Computed values

When the (010) surface of K2PbSn2Se4 (space group C2/m) (6.2 Å film) is calculated with GGA-PBEsol, the E_vac − E_CBM is 3.35 eV. We ran GGA-PBEsol on the point defect Fe_Co (3-fold site) in CoAg (space group P-3m1, no. 164) (6.25% Fe) and found that its density of states within about 0.4 eV of the Fermi energy is 0.906 states/eV per atom and its maximum spin magnetic moment on a single atom is 2.687 Bohr magnetons. When a neutral Cu interstitial in AcHgO6I (space group P312) (27-atom cell) is calculated with HSE, the theoretical largest eigenvalue gap in the neighborhood of the Fermi level is 2.101 eV and the theoretical gap between the highest occupied and lowest unoccupied levels is 0.000 eV. When ordered Mg0.4Cd0.3Hg0.3S0.2Se0.8 (space group Pm, no. 6) is calculated with GGA-PBEsol, the electron effective mass is 0.06 m0. We ran HSE on the neutral point defect V_O (site 1 of 4) in Hf3WO8 (space group P2, no. 3) (24-atom cell) and found that its density of states within about 0.4 eV of the Fermi energy is 0.124 states/eV per atom. We ran rVV10 on a two-dimensional (2D) nanosheet of Hf2ZrS4Se2 (space group Cm, no. 8) (1 layer) and found that its E_vac − E_CBM is 5.19 eV. We ran r²SCAN on Y substituting for Zr in HfZrCu2Sn4 (space group P4mm) (1 in 4) and found that its density of states within about 0.4 eV of the Fermi energy is 0.395 states/eV per atom. We ran r2SCAN+rVV10 on Re substituting for Zr in ZrV2O7 (space group Pa-3) (1 in 4) (remark: doubtful) and found that its substitutional energy is 6.85 eV. We ran HISS on the (100) Pd3Au2AgSn6 surface (space group C2/m, no. 12) (13.2 Å film) and found that its theoretical E_gap is 0.00 eV. We ran HSE on a neutral Zn vacancy in Zr3ZnIn2 (space group P4/mmm) (24-atom cell) and found that its density of states within about 0.4 eV of the Fermi energy is 0.572 states/eV per atom. We ran GGA-PBEsol on the (110) surface of YZr2Zn (space group P4mm) (7.0 Å film) and found that its density of states within about 0.2 eV of the Fermi energy is 1.370 states/eV per atom. We ran GGA-PBEsol on the neutral point defect V_Si (site 4 of 7) in ordered Ge0.125Si0.875 (space group C2/m, no. 12) (48-atom cell, Ge-rich) and found that its ΔEf is 3.31 eV. When the (110) surface of Pb4SSe2Te (space group P4/mmm) (12.3 Å film) is calculated with HISS+SOC, the E_vac − E_CBM is 3.73 eV. When a (101) slab of LaTaO4 (lanthanum tantalate) (space group I41/a, no. 88) (9.7 Å film) is calculated with r²SCAN, the surface energy is 1.05 J/m2. When Nb substituting for Bi in La2BiO2 (space group I4/mmm) (1 in 5) is calculated with r2SCAN+SOC, the substitutional energy is 5.19 eV. When the (100) VGa3 surface (space group I4/mmm, no. 139) (3.7 Å film) is calculated with r²SCAN (remark: doubtful), the spin polarisation of the electronic states near the Fermi level is -2.43 %.